{"compound": "single Zn atom on a suspended 1T-PtSe2 monolayer containing a single Pt vacancy", "system": "where it lands from below", "method": "r2SCAN+rVV10", "remark": "this method missed its lab check", "height above the mid-plane of the sheet [angstrom]": -0.74}
{"compound": "unmodified niobium (110)", "system": "ordered monolayer of the thiol C12H26S (R-SH → RS* + ½ H2, R = dodecyl), 3.72 molecules per nm², 2 per cell", "method": "r2SCAN+rVV10 on rev-vdW-DF2 geometries", "remark": "not checked against measurements", "SAM formation energy per molecule vs the unfunctionalized surface and gas-phase precursor (negative if exothermic) [eV]": -3.90, "substrate workfunction (WF) before SAM deposition [eV]": 4.68}
{"compound": "regular Ga atom (as a self-trapping site) near the interface of amorphous SiO2 on amorphous InGaZnO4", "system": "2.0 Å into the amorphous InGaZnO4 from interface 1, at a site bonded to 4 O", "method": "HSE06", "remark": "one site in one model", "total spin moment in charge state 0 [Bohr magnetons]": 0.00}
{"compound": "rearranged amorphous InGaZnO4 with OH, then modified by adding 6.9 HCl per nm²", "system": "recoil ejection of ZnCl2 from the surface, kick along the outward normal to the group ZnCl2 as a whole, which has 2 Zn-Cl bonds to the surface and whose Zn lies 2.13 Å below the highest atom, 1.16 nm² cell at 0 K, one trajectory after a recoil of 2.843 eV", "method": "r2SCAN molecular dynamics", "remark": "may be off, as the trajectory didn't conserve energy well; a learned potential made the glass", "local moment μ(ZnCl2) (within atomic spheres, t = 343.3 fs) [Bohr magnetons]": 0.00}
{"compound": "Si–Si bond-breaking reaction between OH⁻ and SiF3-Si(GeH3)3, a cluster model for SiGe, in water", "system": "3 further explicit waters, etchant at 1 mol/L, associative path", "method": "r2SCAN-D4/SMD//B3LYP-D4", "remark": "this method missed its lab check", "Δ‡G at 25 °C (greatest increase from the reactants or any preceding local minimum) [kJ/mol]": 52.0, "log10 k (Eyring, per bond, k in s⁻¹, 25 °C, 1 M etchant)": 3.7}
{"compound": "SiO2 on the polar faces of 4H-SiC", "system": "Si atom (bonded to 4 C at 1.81 to 1.90 Å; bonded to the added C; 5.8 Å into the 4H-SiC from the interface at the Si face (0001) of 4H-SiC) at interstitial C (charge -2; 6.6 Å into the 4H-SiC from the interface at the Si face (0001) of 4H-SiC) in a stack", "method": "HSE06 ΔSCF", "remark": "atoms' shifts narrowly missed their lab check; one small model of the interface; the frozen core made Si's shifts 12% too large in test molecules", "Si 2p CLS vs. the same atom with the defect absent [eV]": -1.09}
{"compound": "tetragonal ordered In0.5Al0.5P", "space_group": "P-4m2", "system": "zinc in an interstitial position", "method": "r2SCAN", "nearest-neighbor Zn-Al distance (charge state 0) [angstrom]": 2.53}
{"compound": "five-coordinate site of ScF3(100)", "system": "reaction Sc(PEt3)* + PEt3(g) → Sc(PEt3)2* at a top Sc atom (originally bonded to 5 F), 1.62 nm² cell", "method": "HSE06-D3(BJ)//r2SCAN+rVV10", "remark": "not checked against measurements; a state may be metastable; includes a rearrangement of the surface", "reaction energy for uptake of the ligand [eV]": 0.80}
{"compound": "La-doped antipolar o-HfO2 (Pbca), La on 6.25% of cation sites, 1.56% compensating and 3.12% uncompensated V_O as fractions of O sites", "system": "stress-free, one quasi-random Hf30La2O61 cell", "method": "r2SCAN", "remark": "not checked against measurements", "energy referenced to the polar Pca21 structure [meV per formula unit]": -12.8}
{"compound": "amorphous Al2O3 on amorphous InGaZnO4", "system": "In atom (bonded to 5 O at 2.11 to 2.47 Å and 1 N at 2.17 Å; bonded to the added N; 0.6 Å into the amorphous Al2O3 from the interface) at an O vacancy with added N (charge +4; spin moment 1 μB; 1.5 Å into the amorphous Al2O3 from the interface) in a stack", "method": "PBEsol ΔSCF on HSE06 geometries", "remark": "atoms' shifts narrowly missed their lab check; one small model of the interface; the mean of any spin-split line; includes a wider rearrangement of the stack; an unsure alignment; atoms move off their sites; the band offset between the layers probably has the wrong sign", "In 3d binding energy shift relative to the average inside the defect-free amorphous InGaZnO4 [eV]": 0.65}
{"compound": "quartz (silica)", "space_group": "P3221", "system": "mercury incorporated on the silicon sublattice, charge +1, spin 3/2, about C1 symmetry, nucleus: Si with 4 O at 1.60 to 1.67 Å, 1.67 Å from the atom with the most spin", "method": "HSE06", "remark": "a lower, rearranged state exists; the ground state is unsure", "spin-up minus spin-down electron count in the atom's Voronoi cell [electrons]": -0.001, "s contribution to the site's PAW-sphere spin magnetisation [electrons]": -0.004, "integrated p spin density inside the atomic PAW sphere [electrons]": -0.007, "atomic d spin population ρ_d (PAW sphere) [electrons]": 0.003}
{"compound": "amorphous In-Ga oxide (In:Ga = 2:1)", "system": "In atom (bonded to 6 O; 3.89 Å from the defect) at an O vacancy (charge 0; the missing O was bonded to 4 In; nearest metals In at 1.6 Å, In at 2.2 Å, In at 2.2 Å, In at 2.6 Å and In at 3.6 Å)", "method": "HSE06 on r2SCAN geometries", "remark": "such values missed their lab check, which had only other elements; a learned potential made the glass", "¹¹⁵In quadrupolar coupling constant C_Q [MHz]": -121}
{"compound": "wurtzite ZnO", "space_group": "P63mc", "system": "Si on Zn's site next to interstitial H, net spin 1 μB at charge +2 and 0 μB at charge +1", "method": "r2SCAN", "remark": "one charge is never the lowest (negative U); the pair isn't bound at some charges; from an extrapolated curve; such barriers missed their lab check, and real ones can be far lower", "Marcus barrier for electron capture in charge state +2 [eV]": 0.00, "Marcus barrier for hole capture in charge state +1 [eV]": 0.11}
{"compound": "an O vacancy near the interface of amorphous La2O3 on amorphous SiO2", "system": "6.0 Å into the amorphous SiO2 from interface 1", "method": "r2SCAN", "remark": "one site in one model; shallow levels aren't counted", "lowest-formation-energy charge state across the whole amorphous La2O3 band gap [e]": 0.00}
{"compound": "β-Si3N4(0001) slab with 6.0 NH2 and 6.0 NH surface sites per nm²", "system": "reaction N-H* + N-Ta(NH2)4* → (N)2Ta(NH2)3* + NH3 (condensation; following N-H* + TaCl5 → N-TaCl4* + HCl and then N-TaCl4* + NH3 → N-TaCl3(NH2)* + HCl and then N-TaCl3(NH2)* + NH3 → N-TaCl2(NH2)2* + HCl and then N-TaCl2(NH2)2* + NH3 → N-TaCl(NH2)3* + HCl and then N-TaCl(NH2)3* + NH3 → N-Ta(NH2)4* + HCl; the grafted Ta is bonded to one NH of the surface), 1.50 nm² cell", "method": "r2SCAN+rVV10", "remark": "not checked against measurements; may be largely strain", "activation energy [eV]": 1.08, "reverse activation energy relative to the adsorbed products [eV]": 0.57}
{"compound": "gas-phase silylation Ni(CH2CHCH2)Cp + SiHCl3 → Ni(SiCl3)Cp + CH3CHCH2", "method": "PW6B95-D3(BJ)//ωB97X-D3(BJ)", "remark": "not checked against measurements", "activation enthalpy at 298 K relative to the separated reactants on the triplet surface [kJ/mol]": 79.9}
{"compound": "amorphous oxide with a metal composition of In:Ga:Zn = 1:3:6", "system": "In atom (bonded to 4 O; 3.60 Å from the defect) at an O vacancy with one H 3.6 Å away (charge -1; as H on metal; the missing O was bonded to 4 Zn; the metals nearest to the vacant site are Zn at 1.6 Å, In at 1.6 Å, Zn at 1.9 Å, Zn at 3.3 Å and Zn at 3.5 Å)", "method": "r2SCAN", "remark": "such values missed their lab check, which had only other elements; a learned potential made the glass; metals trap two of the electrons, and in HSE06 such forms are almost never as stable as charge +1; the sign means little, as η is near 1", "¹¹⁵In quadrupolar coupling constant C_Q [MHz]": 254, "η (EFG)": 0.92}
{"compound": "zinc-blende aluminum arsenide", "system": "vacancy-hydrogen pair (V_As–H_i), charge 0, C2v symmetry, local vibrational mode: the 3rd highest of 7, a bend or wag of H across its bonds to Al and Al", "method": "RPBE at r2SCAN's lattice", "remark": "the cell may be too small; may depend on the cell's size and k-points", "harmonic frequency [1/cm]": 616}
{"compound": "amorphous InZnO_x (In/Zn = 5/1)", "system": "O atom (neighbours In at 2.05 Å (which has 5 O), In at 2.06 Å (5 O), In at 2.14 Å (5 O)), defect-free, quenched sample 2, 1 eV broadening, energy scale calibrated to ZnO's measured peak", "method": "LAK with a full core hole on r2SCAN geometries", "remark": "such values missed their lab check; a learned potential made the glass", "O K-edge absorption threshold (taken at a cross-section of 0.25 Mb) [eV]": 531.21, "O K-edge XAS centroid (528–548 eV) [eV]": 538.28, "O K-edge XAS peak position (1st of 4 peaks) [eV]": 533.0, "energy of the 2nd of 4 maxima in the oxygen K-edge X-ray absorption spectrum [eV]": 536.3, "position of the 3rd of 4 oxygen K-edge X-ray absorption peaks [eV]": 541.4, "E_peak (O K-edge XAS, peak 4 of 4) [eV]": 543.7}
{"compound": "wet-etch step in which aqueous F⁻ breaks the Hf-N bond of HfF3-NHHf(OH)3 (a surface cluster model of surface-oxidized hafnium nitride)", "system": "3 further explicit waters, etchant at 1 mol/L, a path on which the metal first binds the new group", "method": "PBE0-D3(BJ)/SMD//B3LYP-D4", "remark": "this method missed its lab check; the change with temperature is unreliable; the metal has fewer neighbors than in many solids, so may react far more easily than its film; the metal may hold too few waters; ωB97M-V's barriers on metals are below measured ones; forms with a further bridge, which can be much lower, were left out", "log10 k (Eyring, per bond, k in s⁻¹, 80 °C, 1 M etchant)": -1.0}
{"compound": "amorphous InZnO_x (In/Zn = 1/3)", "system": "O atom (bonded to 3 Zn; to 4 Zn without the defect; 3.19 Å from the defect) at an O vacancy holding two H (charge 0; as two H on metals; the missing O was bonded to 4 Zn; nearest metals Zn at 1.7 Å, Zn at 2.0 Å, Zn at 2.5 Å, Zn at 3.1 Å and Zn at 3.4 Å)", "method": "r2SCAN", "remark": "not checked against measurements; a learned potential made the glass; includes a lasting rearrangement of the glass; with the core hole its sign may differ", "initial-state O 1s core-level binding energy shift relative to the O average in the defect-free film [eV]": -0.36, "defect-induced initial-state shift in the O 1s binding energy of the same atom [eV]": -0.20}
{"compound": "SnS-type single-layer PbSnSSe (top sublayer Sn + S, bottom sublayer Pb + Se)", "system": "relaxed from a polar start", "method": "r2SCAN", "remark": "not checked against measurements", "effective charge per metal atom averaged over the polar displacement [e]": 4.3}
{"compound": "monolayer of PbS isostructural with SnS", "system": "in a form with no polar shift, on the polar form's lattice", "method": "PBEsol", "remark": "not checked against measurements; it has no polar well", "relative energy E_rel with the polar configuration as reference [meV per 4-atom cell]": 0.00}
{"compound": "TaI5 + Si2Cl6 → Ta(SiCl3)I4 + SiCl3I (silylation, gas phase)", "method": "ωB97M-V//ωB97X-D3(BJ)", "remark": "not checked against measurements; an atom bridges the metal and another atom in the product", "enthalpy of reaction at 298 K [kJ/mol]": 19.7, "ΔG_r at 1 bar and 100 °C [kJ/mol]": 17.5, "ΔG_r at 1 bar and 200 °C [kJ/mol]": 16.4, "ΔG_r at 1 bar and 300 °C [kJ/mol]": 15.2, "ΔG_r at 1 bar and 400 °C [kJ/mol]": 13.9}